* amorphous SiO<sub>2</sub> surface with an OH density of 4.1 nm⁻², reaction [C5H9O2]* + Hf(NMe2)4 → NMe2* + [C5H9O2]Hf(NMe2)3 (Hf(NMe2)4 = tetrakis(dimethylamido)hafnium) at a full inhibitor layer of pivalic acid (bound by tBuCOOH + OH* → C5H9O2* + H2O; 2.8 per nm²), less one molecule per cell,, surface cell area 1.45 nm², p = 10 Pa: transition-state theory on rev-vdW-DF2//r²SCAN+rVV10 (remark: not checked against measurements; an unconfirmed saddle; one patch of a glass that a learned potential made; the slab has a lower form; with estimated vibrations) common logarithm of the forward reaction rate coefficient (per second, from the adsorbed state) at 250 °C -3.7
* amorphous Si<sub>3</sub>N<sub>4</sub> with 4.3×10¹⁴ cm⁻² NH<sub>2</sub> and 4.3×10¹⁴ cm⁻² NH, reaction [C2H3O2]* + Hf(NO3)4 → NO3* + [C2H3O2]Hf(NO3)3 at a full inhibitor layer of acetic acid (bound by AcOH + NH2* → C2H3O2* + NH3; 4.3 per nm²), less one molecule per cell,, surface cell area 1.16 nm², p = 10 Pa: transition-state theory on rev-vdW-DF2//r²SCAN+rVV10 (remark: not checked against measurements; from a constrained structure, not a true saddle; its edge-sharing tetrahedra may be unusually reactive; one patch of a glass that a learned potential made; the slab has a lower form; with estimated vibrations) common logarithm of the forward reaction rate coefficient (per second, from the adsorbed state) at 250 °C -6.8
* amorphous HfO<sub>2</sub> surface with an OH density of 6.7 nm⁻², reaction O-H* + Hf(NMe2)4 → O-Hf(NMe2)3* + HNMe2 (Hf(NMe2)4 = tetrakis(dimethylamido)hafnium) at a full inhibitor layer of (dimethylamino)trimethylsilane (bound by SiMe3(NMe2) + H* → SiC3H9* + C2H7N; 2.5 per nm²), less one molecule per cell,, surface cell area 1.19 nm², p = 10 Pa: transition-state theory on ωB97M-V//r²SCAN+rVV10 (remark: not checked against measurements; from a constrained structure, not a true saddle; one patch of a glass that a learned potential made; with estimated vibrations) common logarithm of the forward reaction rate coefficient (per second, from the adsorbed state) at 250 °C 12.0, log10 of the reverse rate constant in s⁻¹ at 250 °C 11.2, log10 of the reaction probability at 250 °C 0.0